NaScSn2O6 in R3, No. 146; DFT (PBEsol); ε(0): 12.3
LaTlTe2 in R-3m, No. 166; DFT (PBEsol); ε(0): 20.4
Mg2TaN3 in C2/c; DFT (PBEsol); ε(0): 22.0
Ba2BiBr in R-3m, No. 166; DFT (PBEsol) (remark: doubtful); ε(0): 17.8
CsMg2Cd2As3 in P-4m2, No. 115; DFT (PBEsol) (remark: doubtful); ε(0): 17.9
SnSi2O6 in C2, No. 5, constrained to the Si2GeO6 lattice; DFT (PBEsol); ε(0): 6.2
Li3GaN2 in Ia-3, -2% biaxial strain in the (110) plane; DFT (PBEsol); ε(0): 10.9
strontium thioaluminate in I422, No. 97; DFT (PBEsol); ε(0): 9.4
Ag2AlBiO4 in P2/m, No. 10; DFT (PBEsol); ε(0): 18.6
ordered Ge0.5Si0.5O2 in I4_1md, No. 109, -1.5% (001) biaxial strain; r2SCAN meta-GGA; ε(0): 11.3
BaCdAsF in P4/nmm, No. 129, -1.5% strain applied along the [001] axis; DFT (PBEsol) (remark: doubtful); ε(0): 19.2
Hf4N2O5 in I4cm, No. 108; DFT (PBEsol); ε(0): 24.1